- low-density non-crystalline InGaZnO4 (mass density 5.24 g/cm³), Ga atom (bonded to 4 O; 3.50 Å from the defect) at an O vacancy holding one H (charge -1; as H on metal; the missing O was bonded to 2 In and 1 Ga; nearest metals In at 1.6 Å, In at 2.0 Å, In at 2.9 Å, In at 3.5 Å and Ga at 3.5 Å): HSE06 on r²SCAN geometries (remark: such values missed their lab check; a learned potential made the glass; metals trap two of the electrons, and in HSE06 such forms are almost never as stable as charge +1) quadrupole coupling C_Q of ⁷¹Ga -17.0 MHz
- non-crystalline Ga2O3, Ga atom (bonded to 5 O; 2.67 Å from the defect) at an O vacancy (charge +2; the missing O was bonded to 3 Ga; nearest metals Ga at 2.2 Å, Ga at 2.4 Å, Ga at 2.7 Å, Ga at 3.4 Å and Ga at 3.5 Å): LAK on r²SCAN geometries (remark: such values missed their lab check; a learned potential made the glass) quadrupole coupling C_Q of ⁷¹Ga 19.2 MHz